Simulation summary

gaseous AlI2⁺, cation of: aluminium diiodide by ωB97M-V//ωB97X-D3(BJ) → GS spin multiplicity 1
wurtzite AlN, Hf–vacancy defect pair (Hf(Al)–V(Al)), lowest-energy configuration for each charge state by DFT (r2SCAN) (remark: not checked against measurements) → acceptor ionization energy (0/-) 1.46 eV, pressure coefficient of the (0/-1) charge transition level with respect to the valence band edge -1 meV/GPa, d(E_C − E_T)/dp, 0/-1 level 43 meV/GPa
amorphous HfO2 between TaN(001) electrodes, mean line of the regular N atoms inside the electrode in a stack by PBEsol on r2SCAN geometries (remark: one small model of the interface) → standard deviation of the site-resolved initial-state N 1s XPS shifts 0.24 eV
gas-phase dissociation NiH(acac) → Ni(acac) + H, acac: acetylacetonato by PBE0-D3(BJ)//ωB97X-D3(BJ) (remark: not checked against measurements) → ΔE_diss(0 K) 2.33 eV
reaction Ru(CH2CHCHCH2)(PhEt)* → Ru(CH2CHCHCH)(PhEt)* + H* on Ru(0001) precovered with 10.1 H per nm², 1.59 nm² cell, PhEt: ethylbenzene by rev-vdW-DF2 (remark: this method missed its lab check on clean surfaces' barriers; the barrier may be far too high, as the path may not begin at the reactant's lowest pose; the search may have missed a lower arrangement of the layer) → barrier height from the adsorbed reactant to the transition state 1.00 eV, apparent activation barrier, referenced to the gas-phase reactant -1.84 eV, change in apparent activation energy relative to the clean surface, both measured from the gas phase 1.07 eV
reaction Mo(NH2)(Cp)* → Mo(Cp)* + NH2* on Mo/N-terminated β-Mo2N(001) by harmonic transition-state theory on rev-vdW-DF2 (remark: this method missed its lab check on barriers) → log10 of the rate constant of the forward reaction in s⁻¹ at 200 °C 2.7, log10 of the rate constant of the forward reaction in s⁻¹ at 300 °C 4.5, log10 of the rate constant of the forward reaction in s⁻¹ at 400 °C 5.8, log10 k_b (s⁻¹ per site, unit coverages) at 300 °C 8.6
regular Ga-O bond near the a-HfO2/a-InGa3Zn2O8 interface, 2.2 Å into the amorphous InGa3Zn2O8 from interface 1, total charge 0, reaction: Ga-O + H2O → Ga-OH + H-O by RPBE (remark: one path at one site in one model; may include a change elsewhere in the stack; not checked against measurements) → forward activation energy 0.66 eV, reverse barrier 0.59 eV, reaction energy, ΔE 0.07 eV
amorphous InGaZnO4 (quenching rate = 270 K/ps) with one O atom replaced by Cl, host O site with Ga/Zn/In/In neighbours originally at 1.83/2.02/2.14/2.21 Å, E_F at CB minimum, w.r.t. ½Cl2 and ½O2 by DD-PBE0 (remark: a learned potential made the glass; not checked against measurements; one site in one model) → energy of formation for charge state +1 3.42 eV
Ta(NtBu)(NEt2)3 adsorbed on hydroxylated monoclinic HfO2(-111), with 2.3 terminal OH, 2.3 bridging OH and 2.3 H2O per nm², not dissociated, surface concentration 0.57E14 cm-2 by r2SCAN+rVV10 → shortest hydrogen bond donated by surface O-H groups, H···N distance 1.59 Å, largest change in Ta–N bond distance upon adsorption 0.073 Å, largest change in C–N bond distance upon adsorption 0.012 Å
gas-phase silylation reaction SnCl4 + SiHCl3 → Sn(SiCl3)Cl3 + HCl by PBE0-D3(BJ)//ωB97X-D3(BJ) (remark: not checked against measurements) → molar reaction enthalpy Δ_rH at T = 298 K 39.6 kJ/mol
wurtzite GaN with La on 33.3% of the cation sites, (0001) film at -1% biaxial strain, one quasi-random Ga32La16N48 cell by r2SCAN+rVV10 → effective coordination number of gallium 3.9, average bond length of Ga 1.975 Å, effective coordination number of lanthanum 4.0, average bond length of La 2.373 Å, effective coordination number of nitrogen 3.1, average bond length of N 2.012 Å
amorphous oxide with a metal composition of In:Ga:Zn = 3:1:2, Ga atom (bonded to 4 O; 3.53 Å from the defect) at an O vacancy holding one H (charge +1; as H on metal; the missing O was bonded to 2 In, 1 Ga and 1 Zn; nearest metals Zn at 1.8 Å, In at 2.0 Å, In at 2.1 Å, Ga at 2.8 Å and Ga at 3.5 Å) by HSE06 on r2SCAN geometries (remark: such values missed their lab check; a learned potential made the glass) → ⁷¹Ga quadrupolar coupling constant C_Q 19.4 MHz
ZnTe (space group F-43m), Y on Zn's site by hybrid DFT (HSE06) (remark: the carriers may be the host's own; spin-orbit coupling matters here, and is left out; this method missed its lab check) → charge-state transition level (+/-) referenced to the VBM 2.13 eV, charge-state transition level (+/-) under the CBM 0.20 eV
interstitial H in a non-crystalline In-Ga-Zn mixed oxide (In:Ga:Zn = 1:1:2 by moles of metal), 162-atom model no. 8, E_F = E_CBM, chemical potential from ½H2 by DD-PBE0 (remark: a learned potential made the glass; not checked against measurements) → defect formation energy at the lowest-energy site, q = +1 -0.46 eV, minimum E_form over sites (q = -1, non-hydride structures omitted at q = -1) 0.18 eV
a rearranged form of fluorinated wurtzite ZnO(10-10), with F, after replacing 4.5 O per nm² by 2 F each, 1.34 nm² cell by r2SCAN+rVV10 (remark: a rebuilt layer, which a real surface needn't reach) → broken back-bond count per simulation cell 4
alpha-Al2O3 (space group #167), W interstitial defect, charge +1, spin 1/2, about Ci symmetry, nucleus: Al with 6 O at 1.83 to 2.01 Å, 2.86 Å from the atom with the most spin, mean of 2 alike by hybrid DFT (HSE06) (remark: the sign means little, as η is near 1) → quadrupole coupling constant C_Q(²⁷Al) -2.96 MHz, EFG asymmetry parameter η 0.98
gas-phase dissociation Ti(OtBu)⁺ (rearranged) → Ti + OtBu⁺ (rearranged) by ωB97M-V//ωB97X-D3(BJ) (remark: not checked against measurements; a ground state's spin is unsure) → fragmentation energy at 0 K 3.75 eV
SiH3F adsorbed on Mo(110) by rev-vdW-DF2 (remark: this method missed its lab check on binding energies) → Gibbs free energy change on adsorption (harmonic) at 200 °C and 10 Pa -1.31 eV, Gibbs free energy change on adsorption (harmonic) at 300 °C and 10 Pa -1.06 eV, Gibbs free energy change on adsorption (harmonic) at 400 °C and 10 Pa -0.81 eV
[Ni(H2O)6]²⁺ + H2P2O7²⁻ = [Ni(H2P2O7)(H2O)5] + H2O (aqueous), ligand, in any protonation state: pyrophosphate by r2SCAN-D4/SMD//B3LYP-D4 with no outer waters (remark: the same calculation in ωB97M-V/SMD missed its lab check; the method's mean absolute error on like measurements is 8.8 log units) → log10 K_assoc at T = 25 °C 12.7
Sc-doped layered hexagonal GaN (25% of cation sites, layers held flat), in-plane lattice fixed to that of wurtzite (0001) at -1% biaxial strain, one Ga36Sc12N48 special quasirandom structure by DFT (r2SCAN) (remark: not checked against measurements) → cell length a 3.240 Å, cell parameter c 5.060 Å
Al(CH3)2ClF adsorbed on the Al-terminated Al3Ti(110) surface by optB88-vdW//rev-vdW-DF2 (remark: the same calculation in rev-vdW-DF2 missed its lab check) → formation energy referenced to solid Al and gas-phase CH4, HCl, HF and H2 -3.41 eV
the reaction SiH2F* → SiH2* + F* on Si/Ti-terminated C54-TiSi2(131) (axes a < b < c) by r2SCAN+rVV10//rev-vdW-DF2 (remark: not checked against measurements) → ΔE_r (each adsorbed species calculated separately) -0.56 eV
Ta2Si (space group #140), Ta-on-Si antisite defect by LAK + defect scattering theory (remark: not checked against measurements; spin-orbit coupling would change it) → Tr(Δρ_0)/(3c) (c → 0) 49.7 μΩ cm per at.%
β-Si3N4, Si-site Hf, charge -1, spin 1/2, about Cs symmetry, nucleus: Hf with 5 N at 2.00 to 2.72 Å, part of the defect and with the most spin by hybrid DFT (HSE06) (remark: hardly checked against measurements for such a metal; the orbital term is left out, and may be large; the isotropic part lacks core polarization) → principal component of A(¹⁷⁷Hf) with the smallest absolute value 17.7 MHz, intermediate-magnitude principal value of the ¹⁷⁷Hf hyperfine tensor 20.4 MHz, principal component of A(¹⁷⁷Hf) with the largest absolute value 63.7 MHz
rutile TiO2 with 2 Al for Ti and 1 O vacancy in 8 formula units, lowest arrangement found, (101) film at -2% biaxial strain, space group P1 by r2SCAN+rVV10 (remark: not checked against measurements) → O-projected weight of the valence band edge 0.98, titanium character of the conduction-band-edge states 0.90, oxygen character of the conduction-band-edge states 0.08
polar orthorhombic (Pca21) HfO2 with Nb on 3.12% of the cation sites and N on 1.56% of the anion sites, stress-free, one quasi-random Hf31NbO63N cell, uniform polarization reversal with oxygen crossing the cation planes, through Pbcm by DFT-LDA (remark: the same calculation in r2SCAN+rVV10 missed its lab check; real films switch at far lower fields) → intrinsic E_c from the steepest slope of the path (forward) 20.9 MV/cm, intrinsic coercive field from max. dE/dP along the path, backward switching 20.7 MV/cm
ZB AlN containing 25% yttrium (cation basis), 0 GPa, Al36Y12N48 quasirandom supercell, single configuration by HSE06 on r2SCAN+rVV10 geometries (remark: not checked against measurements) → VBM position with the wurtzite VBM as zero, anion-aligned -0.05 eV, CBM relative to wurtzite CBM (aligned at the anions) -0.42 eV
dissociation of an isolated OCH3 molecule into HCHO and H⁻ upon capture of a free electron, parent molecule: methoxy radical by CCSD(T)//ωB97X-D3(BJ) (remark: not checked against measurements) → thermodynamic threshold (T = 0 K) 0.13 eV
low-density amorphous SiO2 network, one HF molecule, bottleneck of one cell, ring = 13 Si + 13 O, d(bottleneck center–nearest atom) = 2.92 Å in the unperturbed host, guest–host d_min = 2.60 Å for H···O by transition-state theory on r2SCAN+rVV10 (remark: not checked against measurements; the glass is a bond-switching model; may hold only below about 10^4 Pa; a lower path may be missing; uncertain by an order of magnitude or more; a real film may be far more permeable) → log10 of that cell's dilute-gas permeability in mol/(m s Pa) at 25 °C -9.9
gaseous ScCl2Br⁺, doublet, cation of: bromodichloroscandium by ωB97X-D3(BJ) → harmonic frequency ω_1 (of 6 modes, lowest first) 56 cm⁻¹, harmonic frequency ω_2 (of 6 modes, lowest first) 74 cm⁻¹, harmonic frequency ω_3 (of 6 modes, lowest first) 155 cm⁻¹, harmonic frequency ω_4 (of 6 modes, lowest first) 256 cm⁻¹, harmonic frequency ω_5 (of 6 modes, lowest first) 409 cm⁻¹, harmonic frequency ω_6 (of 6 modes, lowest first) 531 cm⁻¹
bromine-terminated silicon (111) with one Si-Br bond per top-layer atom, etch step (*Si)3SiBr + HF(g) → (*Si)3SiF + HBr(g) (HF replacing Br), 1.15 nm² surface cell by r2SCAN+rVV10 (remark: not checked against measurements) → reactant adsorption energy (negative if bound) -0.21 eV, E_rxn (non-interacting products minus non-interacting reactants) -0.20 eV, ΔE_rxn from isolated reactants to adsorbed products (before desorption) -0.45 eV, desorption energy E_des of the volatile product 0.25 eV
amorphous oxide with a metal composition of In:Ga:Zn = 1:3:6, interstitial H (charge 0; as H on metal; nearest metals Zn at 1.8 Å, Zn at 1.8 Å, Ga at 2.9 Å, Ga at 2.9 Å and Zn at 3.2 Å) by LAK on r2SCAN geometries (remark: not checked against measurements; a learned potential made the glass; the structure isn't a minimum in HSE06; this form is never the stable one in HSE06) → overall ESR hyperfine broadening from In, Ga and H nuclei (standard deviation σ) 14.6 mT, rms width of the whole ESR spectrum from In, Ga and H hyperfine coupling with the dominant nucleus omitted 2.2 mT, spin delocalization (participation ratio, fraction of the ~150-atom cell) 0.040